First-principles data

V_O near the interfaces of a HfO2/SiO2 bilayer on Si(001) (within amorphous SiO2, 2.3 Å from interface 3 (second SiO2/HfO2 boundary), 2 Si neighbours at the site) was studied in TASK (remark: one site in one model; shallow levels aren't counted), where its q for all E_F within the Si band gap equals 0.00 e.
a near-interface V_O plus N for SiO2 on Si(001) (interface model 3) (5.6 Å into the a-SiO2 from interface 1) was studied in HSE (remark: one site in one model; shallow levels aren't counted), where its q for all E_F within the Si band gap equals -1 e.
Hf on the Si site near the interface of HfO2 on Si(001) (8.1 Å into the Si from interface 2, the lower (001) face of Si against HfO2, at a site bonded to 4 Si) was studied in TASK (remark: one site in one model; shallow levels aren't counted), where its q for all E_F within the Si band gap equals 0.00 e.
nitrogen vacancy near the Si3N4/Si(001) interface (0.3 Å into the a-Si3N4 from interface 1) was studied in HISS (remark: one site in one model; shallow levels aren't counted; the defect moves or rebonds away from this site), where its q for all E_F within the Si band gap equals 1 e.